Calculated properties

r²SCAN with HSE06 band edges gives Ba on the Sn site (Ba(Sn)) in Sn3Ba2O8 (C2/m) (Wyck. 4h, x/a = 0, y/b = 0.26, z/c = 0.5, allowed chemical potentials that minimize the defect's E_f) (remark: further charges may be stable) a formation energy with Fermi level at valence band top (charge 0) of 4.69 eV, a formation energy with Fermi level at valence band top (charge -1) of 6.04 eV and a formation energy with Fermi level at valence band top (charge -2) of 7.88 eV. r²SCAN+rVV10 with HSE06 band edges predicts that Mn at the Ca position (Mn(Ca)) in Ca5BaTe6 (C2/m) (Wyckoff position 2d (0, 0.5, 0.5), growth conditions most favorable for the defect) has a formation energy with Fermi level at valence band top (charge +2) of 0.98 eV, a formation energy with Fermi level at valence band top (charge +1) of 0.53 eV and a formation energy with Fermi level at valence band top (charge 0) of 0.60 eV. r²SCAN with HSE06 band edges predicts that Nb at the Zr position (Nb(Zr)) in Th3P4-type Zr3N4 (Δμ from equilibrium with the host's decomposition products) has a formation energy with Fermi level at valence band top (charge +1) of -0.69 eV and a formation energy with Fermi level at valence band top (charge 0) of 0.87 eV. r²SCAN+rVV10 with HSE06 band edges gives a missing Se atom (v(Se)) in 3R-GaSe (3a site at x = 0, y = 0, z = 0.48, growth conditions giving the lowest defect formation energy) (remark: further charges may be stable) a formation energy with Fermi level at valence band top (charge 0) of 1.73 eV, a formation energy with Fermi level at valence band top (charge -1) of 2.79 eV, a formation energy with Fermi level at valence band top (charge -2) of 4.14 eV and a formation energy with Fermi level at valence band top (charge -4) of 8.71 eV. r²SCAN with HSE06 band edges predicts that Sn on Bi's site in monazite-type BiPO4 (P21/c) (in the growth that favours it most) has a formation energy with Fermi level at valence band top (charge +1) of -1.35 eV. r²SCAN with HSE06 band edges gives Si at the W position (Si(W)) in WO3 (P2_1/c) (defect formation energy minimized over growth conditions) a formation energy with Fermi level at valence band top (charge +1) of 2.75 eV and a formation energy with Fermi level at valence band top (charge -2) of 7.01 eV. r²SCAN with HSE06 band edges predicts that S on N's site in Ge3N4 (P31c) (site 6c at 0.0 0.68 0.04, in equilibrium with the phases into which the crystal would decompose) has a formation energy with Fermi level at valence band top (charge +1) of -0.04 eV. r²SCAN with HSE06 band edges predicts that Mn at the Li position (Mn(Li)) in NbLi3O4 (P2/c) (Wyckoff position 2f (0.5, 0.87, 0.25), growth conditions most favorable for the defect) (remark: further charges may be stable) has a formation energy with Fermi level at valence band top (charge 0) of 1.97 eV. r²SCAN with HSE06 band edges gives Eu at the Sr position (Eu(Sr)) in ZnSr2N2 (I4/mmm) (defect formation energy minimized over growth conditions) (remark: further charges may be stable) a formation energy with Fermi level at valence band top (charge +2) of -0.56 eV, a formation energy with Fermi level at valence band top (charge +1) of -0.80 eV and a formation energy with Fermi level at valence band top (charge 0) of 0.22 eV. r²SCAN with HSE06 band edges predicts that Nb at the W position (Nb(W)) in WSc2O6 (P4_2/mnm) (defect formation energy minimized over growth conditions) (remark: further charges may be stable) has a formation energy with Fermi level at valence band top (charge -1) of 2.50 eV. r²SCAN with HSE06 band edges gives the Rb self-interstitial (Rb(i)) in ReNa3Rb2O6 (C2/m) (defect formation energy minimized over growth conditions) (remark: further charges may be stable) a formation energy with Fermi level at valence band top (charge +1) of -1.72 eV. r²SCAN with HSE06 band edges predicts that Ni at the Ba position (Ni(Ba)) in rhombohedral TiBaO3 (defect formation energy minimized over growth conditions) has a formation energy with Fermi level at valence band top (charge +2) of -0.82 eV. r²SCAN with HSE06 band edges gives Pb at the Bi position (Pb(Bi)) in GaBi25O39 (P1) (1a site at x = 0.25, y = 0.07, z = 0.58, growth conditions giving the lowest defect formation energy) (remark: further charges may be stable) a formation energy with Fermi level at valence band top (charge +2) of 0.10 eV. r²SCAN with HSE06 band edges gives the Fe interstitial (Fe(i)) in B-Ta2O5 (defect formation energy minimized over growth conditions) (remark: further charges may be stable) a formation energy with Fermi level at valence band top (charge +4) of -9.66 eV, a formation energy with Fermi level at valence band top (charge +3) of -8.53 eV, a formation energy with Fermi level at valence band top (charge +1) of -2.02 eV and a formation energy with Fermi level at valence band top (charge 0) of 2.14 eV. r²SCAN+rVV10 with HSE06 band edges gives Gd on Ca's site in SrCa2BiN (P4/mmm) (in the growth that favours it most) (remark: further charges may be stable) a formation energy with Fermi level at valence band top (charge +1) of 0.10 eV and a formation energy with Fermi level at valence band top (charge 0) of 0.92 eV. r²SCAN+rVV10 with HSE06 band edges predicts that Si on Sb's site in BaSb2F12 (P-1) (in the growth that favours it most) (remark: further charges may be stable) has a formation energy with Fermi level at valence band top (charge 0) of 0.41 eV and a formation energy with Fermi level at valence band top (charge -1) of 4.70 eV. r²SCAN+rVV10 with HSE06 band edges predicts that Sn on Te's site in Te2SeO7 (Pmn21) (in equilibrium with the phases into which the crystal would decompose) (remark: further charges may be stable) has a formation energy with Fermi level at valence band top (charge 0) of 1.04 eV. r²SCAN with HSE06 band edges gives Mo on V's site in tetragonal zircon BiVO4 (I41/amd) (in the growth that favours it most) (remark: further charges may be stable) a formation energy with Fermi level at valence band top (charge +1) of -2.34 eV and a formation energy with Fermi level at valence band top (charge 0) of 0.75 eV. r²SCAN with HSE06 band edges predicts that Al at the Ge position (Al(Ge)) in Sr2GeO4 (Pna2_1) (4a site at x = 0.24, y = 0.72, z = 0.49, growth conditions giving the lowest defect formation energy) has a formation energy with Fermi level at valence band top (charge 0) of 1.22 eV and a formation energy with Fermi level at valence band top (charge -1) of 2.62 eV. r²SCAN with HSE06 band edges gives C at the Hf position (C(Hf)) in m-HfO2 (defect formation energy minimized over growth conditions) a formation energy with Fermi level at valence band top (charge +4) of 1.53 eV, a formation energy with Fermi level at valence band top (charge +3) of 0.74 eV, a formation energy with Fermi level at valence band top (charge +1) of 1.19 eV, a formation energy with Fermi level at valence band top (charge 0) of 2.18 eV, a formation energy with Fermi level at valence band top (charge -1) of 6.55 eV and a formation energy with Fermi level at valence band top (charge -2) of 10.62 eV. r²SCAN with HSE06 band edges predicts that Na at the Ba position (Na(Ba)) in BaPF7 (P-1) (defect formation energy minimized over growth conditions) (remark: further charges may be stable) has a formation energy with Fermi level at valence band top (charge 0) of 0.43 eV. r²SCAN with HSE06 band edges predicts that a missing H atom (v(H)) in RbZn2HP2O8 (P-1) (defect formation energy minimized over growth conditions) has a formation energy with Fermi level at valence band top (charge +1) of 1.20 eV, a formation energy with Fermi level at valence band top (charge 0) of 1.84 eV and a formation energy with Fermi level at valence band top (charge -1) of 3.55 eV. r²SCAN with HSE06 band edges predicts that a missing U atom (v(U)) in UCaBa2O6 (C2/m) (defect formation energy minimized over growth conditions) (remark: further charges may be stable) has a formation energy with Fermi level at valence band top (charge +4) of 0.73 eV, a formation energy with Fermi level at valence band top (charge +3) of 1.13 eV and a formation energy with Fermi level at valence band top (charge +2) of 2.21 eV. r²SCAN with HSE06 band edges gives the Sc self-interstitial (Sc(i)) in Sc5YN6 (C2/m) (defect formation energy minimized over growth conditions) (remark: further charges may be stable) a formation energy with Fermi level at valence band top (charge +3) of 2.12 eV and a formation energy with Fermi level at valence band top (charge +2) of 3.07 eV. r²SCAN with HSE06 band edges gives Nd on Ba's site in Ba5Ta4O15 (P-3m1) (site 2d at 1/3 2/3 0.21, in the growth that favours it most) (remark: further charges may be stable) a formation energy with Fermi level at valence band top (charge +1) of -3.56 eV. r²SCAN with HSE06 band edges predicts that Gd at the Nd position (Gd(Nd)) in GaNdBaO4 (P2_12_12_1) (defect formation energy minimized over growth conditions) (remark: further charges may be stable) has a formation energy with Fermi level at valence band top (charge 0) of 0.18 eV. r²SCAN with HSE06 band edges gives Al at the Hf position (Al(Hf)) in Hf3O3N2 (Cm) (2a site at x = 0, y = 0, z = 0, growth conditions giving the lowest defect formation energy) (remark: further charges may be stable) a formation energy with Fermi level at valence band top (charge 0) of 3.36 eV and a formation energy with Fermi level at valence band top (charge -1) of 3.81 eV. r²SCAN with HSE06 band edges gives Fe at the Ga position (Fe(Ga)) in ordered Ga0.5Al0.5N (Pmc2_1) (defect formation energy minimized over growth conditions) a formation energy with Fermi level at valence band top (charge +3) of 0.45 eV and a formation energy with Fermi level at valence band top (charge +2) of 0.30 eV. r²SCAN with HSE06 band edges gives Nb at the Zr position (Nb(Zr)) in ordered Zr0.5Ti0.5O2 (P2/c) (defect formation energy minimized over growth conditions) (remark: further charges may be stable) a formation energy with Fermi level at valence band top (charge +1) of -3.00 eV and a formation energy with Fermi level at valence band top (charge 0) of 0.59 eV. r²SCAN with HSE06 band edges gives Mn on Ni's site in Ta2Ni3S8 (Pbam) (site 4g at 0.15 0.27 0, in the growth that favours it most) a formation energy with Fermi level at valence band top (charge +1) of -0.20 eV and a formation energy with Fermi level at valence band top (charge 0) of 0.35 eV. r²SCAN+rVV10 with HSE06 band edges predicts that the Rb self-interstitial (Rb(i)) in Tl2Rb3I5 (C2/m) (defect formation energy minimized over growth conditions) (remark: further charges may be stable) has a formation energy with Fermi level at valence band top (charge +1) of -0.73 eV. r²SCAN with HSE06 band edges predicts that the Pb self-interstitial (Pb(i)) in macedonite (TiPbO3) (defect formation energy minimized over growth conditions) has a formation energy with Fermi level at valence band top (charge +4) of -0.51 eV and a formation energy with Fermi level at valence band top (charge +3) of 0.48 eV.